Computed values

Compound, Symmetry, Case, Method, Remark, Result
Ba2AgO4, I4/mmm, -, MS-PBEl, -, electronic density of states near the Fermi level (within about 0.2 eV) 0.107 states/eV per atom
Sc5Pd4Zn, P4/mmm, "neutral Sc-on-Zn antisite defect (ScZn), 40-atom cell, from the pure elements", PET-OMAD-S (machine-learned potential), -, formation energy E_f 1.58 eV
TiNi5, Cmmm, -, GGA-PBEsol, -, electronic density of states near the Fermi level (within about 0.2 eV) 1.031 states/eV per atom; polycrystalline shear modulus in the Voigt-Reuss-Hill approximation 93.04 GPa; Young's modulus (Voigt–Reuss–Hill average) 244.3 GPa; Hill-averaged Poisson ratio 0.313; polycrystalline longitudinal sound velocity 6.297 km s⁻¹; aggregate shear-wave velocity V_S 3.284 km s⁻¹
SrY3In4, P4/mmm, "neutral Sr-on-Y antisite defect (SrY) (site 3 of 3), 32-atom cell", r²SCAN+SOC, -, electronic density of states near the Fermi level (within about 0.4 eV) 0.536 states/eV per atom
Al2B3P4As, R3m, -, r2SCAN meta-GGA, -, hole effective mass m_h* harmonically averaged over directions 0.394 m0
PtAg3, Pm-3m, -, r2SCAN meta-GGA, -, lattice parameter a 4.054 Å; theoretical density 12.92 g/cm3; mean nearest-neighbor separation 2.867 Å; average distance from Pt to its 12 nearest neighbors 2.867 Å
y-Y2Si2O7, -, "substitutional Ta impurity at the Y site (TaY), 1 in 8", HSE06 hybrid DFT, doubtful: two programs disagree under PBEsol, maximum site-projected spin moment 1.071 Bohr magnetons
stannite Cu2ZnGeS4, I-42m, "Ag substituting for Ge, 1 in 4", SevenNet-0 (machine-learned potential), -, substitution energy E_sub 1.82 eV
LaY5Sb6, C2/m, -, r2SCAN meta-GGA, -, formation energy per atom -1.42 eV atom⁻¹
UHg2, P6/mmm, "(10-10) surface, 8.8 Å film", HSE06 hybrid DFT, -, magnetization M 1.22 μ_B/atom
InGaSe2, P-6m2, "substitutional Cl impurity at the Se site (ClSe) (site 2 of 4), 1 in 24", r²SCAN+D4, -, theoretical ε(lowest unoccupied) − ε(highest occupied) 0.000 eV
Sr4RuFe3O12, P4/mmm, "neutral native O interstitial (O_{i}), 40-atom cell", r²SCAN+rVV10, -, electronic density of states near the Fermi level (within about 0.4 eV) 0.184 states/eV per atom; spin polarization near E_F 39.67 %; net spin magnetisation per cell 29.93 Bohr magnetons; maximum site-projected spin moment 3.649 Bohr magnetons